Simulation summary

CGaHfNb (#6) | LDA | near-Fermi-level density of states (DOS, window half-width ≈ 0.2 eV) 0.400 states/eV per atom
FeLiMgO3 (#44), -1.5% uniaxial strain along [001] | LDA+U | largest local spin magnetic moment μ_spin 3.979 Bohr magnetons
AlNi (C2/m) | LDA | near-Fermi-level density of states (DOS, window half-width ≈ 0.2 eV) 0.400 states/eV per atom
CuAl2-type BMo2 | RPA@r2SCAN | formation energy per atom -0.32 eV per atom [measured: formation enthalpy -25.5 kcal/mol (298 K)]
Au3NiSn3 (#148) | PET-OMat-S (machine-learned potential) | C11 80.82 GPa | C12 98.27 GPa | C13 59.49 GPa | C33 92.83 GPa | C44 13.98 GPa
ordered La2GeS0.5Se0.5 (#65), at 0.5 GPa | MS-B86bl | near-Fermi-level density of states (DOS, window half-width ≈ 0.2 eV) 0.259 states/eV per atom
Cu2Ni3Pt (#164) | r2SCAN | near-Fermi-level density of states (DOS, window half-width ≈ 0.4 eV) 0.919 states/eV per atom | spin polarization P close to the Fermi level -61.07 % | Voigt–Reuss–Hill shear modulus 83.21 GPa | VRH Young's modulus 219.5 GPa | C11 348.7 GPa | C12 141.3 GPa
Ga9Mn3Y (#12), +1.5% uniaxial strain along [001] | HSE06 | near-Fermi-level density of states (DOS, window half-width ≈ 0.4 eV) 0.312 states/eV per atom | spin polarization P close to the Fermi level -25.00 % | largest local spin magnetic moment μ_spin 3.549 Bohr magnetons